Simulation summary

triclinic C₂₀H₂₈N₂O₄ in P1̄, #2 was studied in r²SCAN+rVV10, where its dE_g/dP equals -138 meV/GPa, its calculated V(dE_g/dV) equals 2.21 eV, its calculated dE_g^dir/d ln V equals 2.17 eV and its bulk modulus equals 16.0 GPa. BaCoNb2O8 in P-1 was studied in r²SCAN+U, where its dE_g/dP equals -67.3 meV/GPa, its calculated V(dE_g/dV) equals 2.44 eV, its calculated dE_g^dir/d ln V equals 2.44 eV, its d ln μ/d ln V of the magnetic moment μ equals 0.20 and its bulk modulus equals 36.3 GPa. Within DFT-r2SCAN, hexagonal LaF₃ in P6₃cm, #185 is found to have a dE_g/dP of 43.5 meV/GPa, a calculated V(dE_g/dV) of -4.85 eV, a calculated dE_g^dir/d ln V of -4.85 eV and a bulk modulus of 112 GPa. Experiment gives LaF3 (P-3c1) a bulk modulus of 100 GPa. Within r²SCAN+U, hexagonal Fe₂BP₃O₁₂ in P6₃/m, #176 is found to have a dE_g/dP of 16.6 meV/GPa, a calculated V(dE_g/dV) of -1.22 eV, a calculated dE_g^dir/d ln V of -1.27 eV, a d ln μ/d ln V of the magnetic moment μ of 0.02 and a bulk modulus of 73.1 GPa.